Task: estimate the r2SCAN ΔSCF on HSE06 geometries result for a Si atom (bonded to 3 Si at 2.35 to 2.37 Å; 0.0 Å from the defect's centre; 0.6 Å into the Si from the interface) at a Si dangling bond (backed by three Si, a centre of the Pb family) (charge -1; 0.6 Å into the Si from the interface) in a stack of SiO2 on Si(110) (remark: atoms' shifts narrowly missed their lab check; one small model of the interface; the frozen core made Si's shifts 12% too large in test molecules).
Answer: binding-energy shift of the Si 2p photoemission line from its mean position in the defect-free Si interior -1.50 eV

Q: What does ωB97X-D3(BJ) give for the transition state of the gas-phase addition OsO4 + HCHO → OsO2(HCOO)(OH) (singlet path)?
A: The H···C separation in the bond undergoing cleavage is 1.30 Å, the breaking-bond H-C MBO is 0.55, the distance between the H and O atoms of the bond being made is 1.29 Å, the MBO(H···O) for the bond being formed is 0.40, the distance between the C and O atoms of the bond being made is 2.03 Å and the MBO(C···O) for the bond being formed is 0.28.

Task: estimate the transition-state theory on HSE06-D3(BJ)//r2SCAN+rVV10 result for the reaction O-H* + Ru(EtCp)2 → O-Ru(EtCp)* + EtCpH (Ru(EtCp)2 = bis(ethylcyclopentadienyl)ruthenium) at a full inhibitor layer of (dimethylamino)trimethylsilane (bound by SiMe3(NMe2) + H* → SiC3H9* + C2H7N; 2.0 per nm²), less one molecule per cell, on β-Si3N4(0001) with 6.0 OH/nm² and 6.0 NH/nm² (1.50 nm² cell, gas at 10 Pa) (remark: not checked against measurements; from a constrained structure, not a true saddle; the slab has a lower form; with estimated vibrations).
Answer: activation energy for reaction out of the adsorbed state from the Arrhenius equation at 250 °C 1.41 eV, base-10 logarithm of the unimolecular rate constant from the adsorbed state in s⁻¹ at 250 °C -0.4 and log10 of the reactive sticking probability at 250 °C -16.0

Q: What does r2SCAN+rVV10//rev-vdW-DF2 give for SiCl4 on Si-terminated tetragonal MoSi2(112) with 12.1 preadsorbed O atoms per nm² (1.24 nm² cell) (remark: the same calculation in rev-vdW-DF2 missed its lab check on clean surfaces; the surface itself rearranges; the layer has a lower arrangement that the search missed; may include a further rebuilding of the surface)?
A: The energy of adsorption (negative = exothermic) is -0.57 eV and the adsorption energy difference from the bare surface (positive if weaker) is -0.15 eV.

Task: estimate the B2GP-PLYP-D3(BJ)//ωB97X-D3(BJ) result for cleavage of the GaH3–H2O bond in gas-phase GaH3(OH2) (remark: not checked against measurements).
Answer: dissociation energy at 0 K 0.46 eV

Q: What does harmonic transition-state theory on r2SCAN+rVV10//rev-vdW-DF2 give for the surface reaction CH2CHCH2O(ads) + O(ads) → CH2CHCHO(ads) + OH(ads) on Cu(111) (remark: the same calculation in rev-vdW-DF2 missed its lab check on barriers)?
A: The base-10 logarithm of the per-site forward rate constant in s⁻¹ at 200 °C and unit coverages is 4.9, the base-10 logarithm of the per-site forward rate constant in s⁻¹ at 300 °C and unit coverages is 6.2, the base-10 logarithm of the per-site forward rate constant in s⁻¹ at 400 °C and unit coverages is 7.2 and the log10(k_rev/s⁻¹) at 300 °C, per site at unit coverages is 1.6.

Task: estimate the PBEsol ΔSCF on r2SCAN+rVV10 geometries result for a C atom (bonded to 2 H and C, and to Ga of the surface) of intact adsorbed C2H4 on bare a-InGaZnO4 surface (coverage 0.86 per nm²) (remark: not checked against measurements; one small patch, and a learned potential made the glass; a bond of the surface opens).
Answer: C 1s core-level shift (CLS) from the line of C with bonds to 2 H and to C in gas-phase C2H4 -1.34 eV

Q: What does RPBE//rev-vdW-DF2 give for Si2H6* on Cl-precovered Mo(110), 8.9 Cl nm⁻² (1.12 nm² cell) (remark: the same calculation in rev-vdW-DF2 missed its lab check on clean surfaces; an adsorbed state may be short-lived)?
A: The energy of adsorption (negative = exothermic) is 0.19 eV.

Q: What does r2SCAN give for interstitial O in a non-crystalline In-Ga-Zn mixed oxide (In:Ga:Zn = 2:3:1 by moles of metal) (at a site where it rests at charge 0 as a peroxide ion, with O bonded to Ga at 1.94 Å, In at 2.25 Å, Ga at 2.29 Å, and O bonded to In at 2.21 Å, In at 2.35 Å) (remark: a learned potential made the glass; not checked against measurements, and a related check on crystals missed; one site in one model)?
A: The (0/2-) CTL above the VBM is 0.49 eV.

Q: What does TASK on r2SCAN geometries give for Bi-doped Si3Ge (P-4m2, 1.5×10²¹ cm⁻³, 4.17% of Si sites substituted) (ordered alloy, periodic array of neutral dopants, site beside 2 Si and 2 Ge, at the undoped r2SCAN lattice, site symmetry mm2, no spin-orbit coupling) (remark: the same calculation in HSE06 missed its lab check; another form is close in energy, and other methods may prefer it)?
A: The m*_opt ∥ c (undoped host, rigid bands, same n) is 0.487 mₑ and the optical effective mass normal to c of the undoped host at the same electron density in the rigid-band approximation is 0.438 mₑ.

Q: What does ωB97M-V/SMD//B3LYP-D4 give for H3O⁺-assisted hydrolysis of Si(OH)3–OSiH3 (a cluster mimicking SiO2) at the Si–O bond in water (no further explicit waters, etchant at 1 mol/L, associative path) (remark: this method missed its lab check; with so few waters the separated reactants lie too high, so the etchant seems too reactive)?
A: The ΔG of the reactant complex vs. separated reactants (25 °C) is 3.3 kJ/mol, the Gibbs energy of activation Δ‡G for TS1 measured from the isolated reactants (formation of the Si-O bond, 25 °C) is 76.2 kJ/mol, the Gibbs free energy of the intermediate (adduct) relative to the separated reactants at 25 °C is 49.9 kJ/mol, the ΔG of TS2 vs. separated reactants (Si–O cleavage, 25 °C) is 63.4 kJ/mol and the ΔG_PC relative to isolated reactants (T = 25 °C) is 31.6 kJ/mol.

Task: estimate the r2SCAN on HSE06 geometries result for a pair made of a substitutional Al impurity at the Hf site and a substitutional N impurity at the O site in monoclinic hafnium(IV) oxide (P2_1/c, No. 14) (charge -1, spin 1/2, on the O site with 3 Hf at a mean 2.08 Å, about C1 symmetry, nucleus: O with 3 Hf at 2.04 to 2.14 Å, 2.81 Å from the atom with the most spin) (remark: this charge is never the stable one; in a test radical the isotropic part was over 25% off the all-electron value).
Answer: isotropic hyperfine parameter a for ¹⁷O -13.3 MHz and ¹⁷O dipolar hyperfine coupling T (A∥ = a_iso + 2T) -5.63 MHz

Q: What does HSE06 on r2SCAN geometries give for a Ga atom (bonded to 4 O at 1.80 to 1.88 Å) in amorphous InGaZnO_x (In/Ga/Zn molar ratio 3/1/2) (defect-free, quenched sample 3) (remark: such values missed their lab check; a learned potential made the glass)?
A: The ⁷¹Ga C_Q is 11.0 MHz.

Q: What does r2SCAN+rVV10 give for the band of the antisymmetric C-H stretch of CH3 bonded to N (the higher in wavenumber of 2 such; 3 modes per cell) at the reacting site after the step Ge-H* + Hf(NMe2)4 → Ge-Hf(NMe2)3* + HNMe2 on (2×1)-reconstructed Ge(100) surface with each dimer atom capped by a single H (1.3 nm² cell) (remark: the product may have lower forms)?
A: The intensity-weighted band center in the harmonic approximation is 3082 cm⁻¹, the anharmonic wavenumber ν̃_anh (Morse approximation) is 2953 cm⁻¹ and the harmonic frequency ω of the deuterated analog (D for H) is 2280 cm⁻¹.

Q: What does RPBE-D3//r2SCAN+rVV10 give for C2H6 adsorbed on fluorinated β-Ga2O3(010), with 2.9 terminal F and 8.7 bridging F per nm² (coverage 0.73 per nm², intact) (remark: not checked against measurements; the surface is metastable, as it has a lower form)?
A: The adsorption energy, defined as E(adsorbate/surface) − E(surface) − E(free adsorbate) is -0.28 eV.

Q: What does HSE06 give for a substitutional P impurity at the Se site in GeAsSe (Pnna, No. 52) (remark: not checked against measurements)?
A: The emission FWHM at 300 K for electron capture in charge state 0 is 0.25 eV.